Computed values

1. Cu2AgPS4 (space group Pmn2_1): r²SCAN ρ_calc 4.43 g/cm3, formation energy with respect to competing phases -2 meV atom⁻¹, crystal binding energy relative to isolated atoms 3.57 eV/atom
2. TlCaP3O9 (space group P-6c2): r²SCAN ρ_calc 3.69 g/cm3, formation energy with respect to competing phases -2 meV atom⁻¹, crystal binding energy relative to isolated atoms 5.31 eV/atom
3. Rb2B2As2O7 (space group R-3m): r²SCAN ρ_calc 4.18 g/cm3, formation energy with respect to competing phases 18 meV atom⁻¹, crystal binding energy relative to isolated atoms 5.05 eV/atom
4. SrThRu4 (space group P-3m1): GGA-PBE ρ_calc 10.51 g/cm3, crystal binding energy relative to isolated atoms 5.82 eV/atom, N(E_F) 1.15 per eV per atom
5. TaAu3Mg2O6 (space group C2/m): r²SCAN ρ_calc 9.85 g/cm3, formation energy with respect to competing phases 37 meV atom⁻¹, crystal binding energy relative to isolated atoms 5.16 eV/atom
6. Cd2Pd11Sr2Ba2 (space group R-3m): r²SCAN ρ_calc 8.48 g/cm3, formation energy with respect to competing phases 81 meV atom⁻¹, crystal binding energy relative to isolated atoms 3.73 eV/atom, N(E_F) 0.40 per eV per atom
7. rock salt ytterbium monotelluride, treated as non-magnetic: r2SCAN+rVV10 ρ_calc 8.27 g/cm3, crystal binding energy relative to isolated atoms 4.21 eV/atom, N(E_F) 0.439 per eV per atom
8. Pd8NbTi (space group R-3m): r²SCAN ρ_calc 10.96 g/cm3, formation energy with respect to competing phases 22 meV atom⁻¹, crystal binding energy relative to isolated atoms 4.85 eV/atom, N(E_F) 0.46 per eV per atom
9. Ir2USi2 (space group I4/mmm), treated as non-magnetic: r²SCAN ρ_calc 14.05 g/cm3, crystal binding energy relative to isolated atoms 6.64 eV/atom, N(E_F) 1.061 per eV per atom
10. ZnPbF6 (space group R-3): optB86b-vdW ρ_calc 5.82 g/cm3, formation energy with respect to competing phases -25 meV atom⁻¹
11. Al2Be3Co (space group P6_3/mmc): r²SCAN ρ_calc 3.75 g/cm3, formation energy with respect to competing phases 75 meV atom⁻¹, crystal binding energy relative to isolated atoms 4.12 eV/atom, N(E_F) 0.26 per eV per atom
12. Co3AlO6 (space group R3): r²SCAN ρ_calc 5.88 g/cm3, formation energy with respect to competing phases 21 meV atom⁻¹, crystal binding energy relative to isolated atoms 5.28 eV/atom
13. BeLi2Cl4 (space group Fd-3m): r²SCAN ρ_calc 2.22 g/cm3, formation energy with respect to competing phases 45 meV atom⁻¹, crystal binding energy relative to isolated atoms 3.59 eV/atom
14. ScCsO2 (space group P2_1/c): r²SCAN ρ_calc 4.02 g/cm3, formation energy with respect to competing phases 71 meV atom⁻¹, crystal binding energy relative to isolated atoms 5.44 eV/atom
15. Sn3PbRhCs (space group Fmm2): GGA-PBE ρ_calc 6.60 g/cm3, formation energy with respect to competing phases 42 meV atom⁻¹, crystal binding energy relative to isolated atoms 3.42 eV/atom, N(E_F) 0.24 per eV per atom
16. ZnV4Ge3 (space group I4/mcm): r²SCAN ρ_calc 7.09 g/cm3, formation energy with respect to competing phases 41 meV atom⁻¹, crystal binding energy relative to isolated atoms 4.27 eV/atom, N(E_F) 0.38 per eV per atom
17. Mg4PtO6 (space group C2/m): r²SCAN ρ_calc 5.64 g/cm3, crystal binding energy relative to isolated atoms 5.02 eV/atom
18. NbGdCa2O6 (space group P2_1): r²SCAN ρ_calc 5.38 g/cm3, formation energy with respect to competing phases 3 meV atom⁻¹, crystal binding energy relative to isolated atoms 6.53 eV/atom
19. Ca3TeO6 (space group P21/c): r²SCAN ρ_calc 4.40 g/cm3, formation energy with respect to competing phases -72 meV atom⁻¹, crystal binding energy relative to isolated atoms 5.17 eV/atom
20. MoTi4SiSb2 (space group I4/mcm): r²SCAN ρ_calc 6.79 g/cm3, formation energy with respect to competing phases 41 meV atom⁻¹, crystal binding energy relative to isolated atoms 4.84 eV/atom, N(E_F) 0.72 per eV per atom
21. Al20Mg2Ca (space group P4/nmm): r²SCAN ρ_calc 2.62 g/cm3, formation energy with respect to competing phases 29 meV atom⁻¹, crystal binding energy relative to isolated atoms 3.38 eV/atom, N(E_F) 0.37 per eV per atom
22. CsPaO3 (space group Cmcm): r2SCAN+rVV10 ρ_calc 6.89 g/cm3, crystal binding energy relative to isolated atoms 6.49 eV/atom
23. Hf10ScN12 (space group P3m1): r²SCAN ρ_calc 12.24 g/cm3, crystal binding energy relative to isolated atoms 7.28 eV/atom, N(E_F) 0.234 per eV per atom
24. Ca2NaKH6 (space group Pmc2_1): r²SCAN ρ_calc 1.52 g/cm3, formation energy with respect to competing phases 73 meV atom⁻¹, crystal binding energy relative to isolated atoms 2.46 eV/atom
25. La2ZnPtO6 (space group R-3): r²SCAN ρ_calc 8.41 g/cm3, formation energy with respect to competing phases 12 meV atom⁻¹, crystal binding energy relative to isolated atoms 5.65 eV/atom
26. FeSi (iron monosilicide) (space group Pm-3m): GGA-PBE ρ_calc 6.64 g/cm3, formation energy with respect to competing phases 27 meV atom⁻¹, crystal binding energy relative to isolated atoms 5.22 eV/atom, N(E_F) 0.18 per eV per atom [lab value: FeSi (cubic, P213): density = 6.1 g/cm³ (298 K)]
27. SnHfRh2 (space group I4/mmm): r²SCAN ρ_calc 12.52 g/cm3, formation energy with respect to competing phases 3 meV atom⁻¹, crystal binding energy relative to isolated atoms 5.96 eV/atom, N(E_F) 0.30 per eV per atom
28. Be2RuSi (space group Fm-3m): r²SCAN ρ_calc 5.92 g/cm3, formation energy with respect to competing phases 497 meV atom⁻¹, crystal binding energy relative to isolated atoms 4.66 eV/atom, N(E_F) 0.50 per eV per atom
29. NaLiB4O7 (lithium sodium tetraborate) (space group Fdd2): r²SCAN ρ_calc 2.57 g/cm3, formation energy with respect to competing phases -10 meV atom⁻¹, crystal binding energy relative to isolated atoms 6.21 eV/atom [lab value: density = 2.563 g/cm³ (calculated from X-ray cell, X-ray diffraction)]
30. CuBi2KS4 (space group Cmc2_1): GGA-PBEsol ρ_calc 5.64 g/cm3
31. NiPrGe3 (space group I4mm): r²SCAN ρ_calc 7.47 g/cm3, N(E_F) 0.213 per eV per atom
32. GeSi4O25As6 (space group R-3): r²SCAN ρ_calc 3.55 g/cm3, formation energy with respect to competing phases 24 meV atom⁻¹, crystal binding energy relative to isolated atoms 4.92 eV/atom